Computed values

Calculations on double perovskite Ba2CuWO6 with PBE yield a magnetic moment per atom of 0.09 μ_B/atom.
In experiments on BaTiO3 (perovskite), the refractive index is 2.4 (optical). In experiments on BaTiO3 (tetragonal, P4mm), the size of the birefringence is 0.073 (single crystal, 293 K, average of four crystals, optically negative). Calculations on BaTiO3 (space group P41, No. 76) with r²SCAN, of the electrons alone, at long wavelengths yield a refractive index of 2.298 and an optical birefringence of 0.050.
With r²SCAN+rVV10, we obtain for Ba3GaSb3 (space group Pnma, No. 62) a V/N of 38.3 Å³ per atom.
With r2SCAN, we obtain for Zr2Mn3Be (space group R-3m, No. 166) a V/N of 15.7 Å³ per atom.
With r2SCAN, we obtain for BaCr2As2 (space group I4/mmm, No. 139) a mass density of 5.75 g/cm^3, a ΔE vs. competing phases of -62 meV per atom, a cohesive energy Ec of 3.69 eV per atom and a density of states at the Fermi level of 0.56 per eV per atom.
With r²SCAN+rVV10, we obtain for LiPdF3 (space group R-3, No. 148) a formation energy per atom of -2.07 eV per atom.
Calculations on CsBiF6 (space group R-3, No. 148) with r2SCAN yield a mass density of 5.06 g/cm^3 and a cohesive energy Ec of 3.44 eV per atom.
With PBE, we obtain for ScRhPd8 (space group Amm2, No. 38) a magnetic moment per atom of 0.00 μ_B/atom.
Calculations on RbPb (space group C2/c, No. 15) with r2SCAN yield a magnetic moment per atom of 0.00 μ_B/atom.
Experiment gives IrSbS (tolovkite, P213) a density of 10.5 g/cm³. With r2SCAN, we obtain for IrSbS (space group P21/c, No. 14) (no spin) a mass density of 9.93 g/cm^3 and a cohesive energy Ec of 4.77 eV per atom.
With r2SCAN, we obtain for Sr3Fe2Si3O12 (space group Ia-3d, No. 230) a formation energy per atom of -2.81 eV per atom.
Calculations on In2SiCl6 (space group Fm-3m, No. 225) with r²SCAN+rVV10 yield a V/N of 24.3 Å³ per atom.
Calculations on MgBeB (space group F-43m) with PBE yield a computed band gap Eg of 0.00 eV.
Calculations on Li4Mg3B2 (space group P-6m2, No. 187) (no spin) with r2SCAN yield a mass density of 1.32 g/cm^3, a cohesive energy Ec of 2.72 eV per atom and a density of states at the Fermi level of 0.355 per eV per atom.
Calculations on ScCr2AsO8 (space group Imm2, No. 44) with r2SCAN yield a magnetic moment per atom of 0.33 μ_B/atom.
Calculations on TlMo3O8 (space group P-3m1, No. 164) with r2SCAN yield a mass density of 4.82 g/cm^3, a ΔE vs. competing phases of 43 meV per atom and a cohesive energy Ec of 5.42 eV per atom.